DFT (PBEsol) gives Y6Co4AgAu (#139) a net magnetization of 0.13 μB/atom. DFT (PBEsol) gives Au3Cu (#139) a density of states N(E) averaged over approximately E_F ± 0.2 eV of 0.273 states/eV per atom and an average electron speed at the Fermi level of 11.30 10⁵ m/s. HSE06 hybrid DFT gives Ba2MnNiAs2N (#1) (parallel spins) a computed bandgap energy of 0.00 eV. SCAN gives TaRu (P4/mmm) a reflectivity at 589 nm of 50.18 %, an index of refraction at 589 nm of 3.938, an absorption index k at 589 nm of 2.689, an index of refraction at 193 nm of 1.858 and an absorption index k at 193 nm of 3.278. r2SCAN+rVV10 predicts that VCr2InB4 (Pmmm) has an average volume per atom of 9.5 Å^3/atom. DFT (PBEsol) gives Au2Co2TeO6 (#12) ((010)-plane biaxial strain: +3%) a density of states N(E) averaged over approximately E_F ± 0.4 eV of 0.573 states/eV per atom, a degree of spin polarisation around E_F of -55.50 %, a maximum site-projected spin moment of 2.509 μ_B, a strain energy of 15.81 meV per atom and a direction-averaged in-plane stress σ_ip (positive for tension) of 6.133 GPa. DFT (PBEsol) gives HgCd3S4 (R3m) a Debye characteristic temperature from elastic data of 201.9 K. SCAN+rVV10 gives Sn2S2TeSe (#26) a density of states N(E) averaged over approximately E_F ± 0.4 eV of 0.128 states/eV per atom. MS1 predicts that Sr2Au6In (#225) (remark: doubtful) has a density of states N(E) averaged over approximately E_F ± 0.2 eV of 0.237 states/eV per atom. r2SCAN meta-GGA gives TaLi5Zn4 (P4/mmm) an average volume per atom of 15.2 Å^3/atom. rVV10 predicts that Hf2MnFeIr2Al2 (#115) has a net magnetization of 0.12 μB/atom. DFT (PBEsol) predicts that Nb3Cr (C2/m) has an enthalpy of formation of 0.07 eV/atom.